At the ωB97X-D3(BJ) level, the gas-phase reaction C6H5NH2 + cyclo[CH2SiH2CH2SiH2] → C6H5NHSiH2CH2SiH2CH3 (second reactant: a molecular model of a carbosilane ring of two Si; surface modeled: a low-k organosilicate) shows a ΔS‡ (298 K, 1 bar, singlet path, vs. separated reactants) of -173.3 J/(mol K) and a ΔE_ZPE (singlet TS minus separated reactants) of 0.5 kJ/mol. According to harmonic transition-state theory on r²SCAN+rVV10//rev-vdW-DF2, Ir(CH₂CHCH₂)₂(ads) → Ir(CH₂CHCH₂)(CH₂CCH₂)(ads) + H(ads) on Si-terminated IrSi(011) (axes b < a < c) (remark: the same calculation in rev-vdW-DF2 missed its lab check on barriers) has a log10 k_fwd (s⁻¹) at 200 °C of 5.9, a log10 k_fwd (s⁻¹) at 300 °C of 7.2, a log10 k_fwd (s⁻¹) at 400 °C of 8.2 and a log10(k_rev/s⁻¹) at 300 °C, per site at unit coverages of 1.5. At the HSE06 on r²SCAN geometries level, an O atom (bonded to 3 Ga; 2.62 Å from the defect) at an O vacancy holding two H (charge 0; as two H on metals; the missing O was bonded to 3 Ga; nearest metals Ga at 1.8 Å, Ga at 1.8 Å, Ga at 2.5 Å, Ga at 3.1 Å and Ga at 3.5 Å) in amorphous Ga2O3 (remark: such values missed their lab check; a learned potential made the glass) shows a ¹⁷O quadrupolar coupling constant C_Q of 5.74 MHz. At the DFT-LDA level, Sr-site-substituted SrTiO₃ in the perovskite structure (3 Ba per 4 f.u.) (lowest arrangement found, (001) film clamped to the lattice of SrRuO3, space group P4mm, pseudocubic axes a ≤ b) (remark: not checked against measurements; for one orientation of the dopants; the cell is polar, so this may be a frozen ferroelectric's response; omits the quantum motion that keeps real SrTiO3 non-polar; includes local shifts around the defects) shows a formal-charge ionic polarization of 19.6 μC/cm².